Calculated properties

HSEsol predicts that As3InS6 [Cmc21] has a calculated minimum direct band gap of 1.732 eV.

DFT-HSE06 predicts that LiIrSi2O6 [R3] has a calculated minimum direct band gap of 4.710 eV, a hole eff. mass (directional harmonic avg.) of 2.776 m_e, a Voigt–Reuss–Hill shear modulus of 104.3 GPa, a VRH-averaged elastic modulus E of 272.0 GPa, a C11 of 443.7 GPa and a C12 of 151.4 GPa.

HSE03 predicts that BSiAsN4 [R3] (in the BSiPN4 lattice) has a calculated minimum direct band gap of 6.014 eV.

DFT-HSE06 gives TlYbF3 (thallium ytterbium fluoride) [Pm-3m] (remark: 4f levels left out) a calculated minimum direct band gap of 5.650 eV and a median photon energy hν for optical transitions of 9.527 eV.

HSE06+D3 gives AsCl5 [C2/m] (P = 0.5 GPa) a calculated minimum direct band gap of 2.336 eV.

r²SCAN+D3(BJ) gives HfSTe [Aem2] (remark: doubtful: the gap is so narrow that the bands may be crossed or inverted) a calculated minimum direct band gap of 0.737 eV.

DFT-HSE06 gives CsRb2AsO4 [I-42m] a calculated minimum direct band gap of 4.953 eV.

DSH predicts that C2H8FN4O4P [Cc] (at 4.5 GPa) has a calculated minimum direct band gap of 8.861 eV.